crystal; space group; method; density of electronic states g(E) within roughly 0.2 eV on either side of the Fermi level [states/eV per atom]
PbGe; P-3m1; SCAN; 0.151